Computed values

Task: estimate the r2SCAN on HSE06 geometries result for the Ag_Al defect in 2H-AlN (charge +1, spin 3/2, about C3v symmetry, nucleus: Ag with 4 N at 2.12 to 2.13 Å, part of the defect and with the most spin) (remark: transition-metal guests' couplings missed their lab check; the orbital term is left out, and may be large).
Answer: ¹⁰⁷Ag dipolar hyperfine coupling T (A_∥ = a_iso + 2T) 0.61 MHz

Q: What does PBEsol on r2SCAN geometries give for an O vacancy (4.0 Å into the orthorhombic Hf0.5Zr0.5O2 from the electrode's outer plane that the polarization points away from; nearest its centre are Zr at 2.1 Å, Hf at 2.2 Å and Hf at 2.3 Å) in a stack of TiN(111)/o-Hf0.5Zr0.5O2/TiN(111) capacitor with 5.6 excess O atoms/nm² (remark: atoms' shifts narrowly missed their lab check; one small model of the interface; the oxide has a head-to-head domain wall)?
A: The defect-induced O 1s BE shift in the initial-state approximation (one atom, 2.6 Å from the defect center) is 0.13 eV, the defect-induced initial-state O 1s binding-energy shift averaged over 3 atoms 2.7 Å from the defect center is 0.05 eV, the defect-induced O 1s BE shift in the initial-state approximation (one atom, 3.0 Å from the defect center) is 0.03 eV, the defect-induced O 1s BE shift in the initial-state approximation (one atom, 3.3 Å from the defect center) is 0.01 eV, the defect-induced initial-state O 1s binding-energy shift averaged over 3 atoms 3.4 Å from the defect center is -0.04 eV and the defect-induced initial-state O 1s binding-energy shift averaged over 2 atoms 3.6 Å from the defect center is 0.01 eV.